First-principles data

Crystal	Case	Method	Remark	Ratio of proton to deuteron diffusivity at 100 °C
hydrogen interstitial (H_i) in low-density amorphous InGaZnO4, density 5.24 g/cc	168-atom cell, configuration 2	r2SCAN + transition-state theory	a learned potential made the glass; not checked against measurements	2.6